First-principles data

Compound; Space group; Case; Theory; Calculated electronic band gap [eV]
cubic perovskite BaRuO3; Pm-3m; +2% uniaxial strain along [111]; revPBE; 0.00
GeSi₃; R3m; -; HSE06@PBE; 1.10
WRe7; Pmmm; +3% uniaxial strain along [100]; r²SCAN; 0.00
Y₂Sc₂InN₅; R3m; +1% biaxial strain in the (0001) plane; GGA-PBEsol; 0.53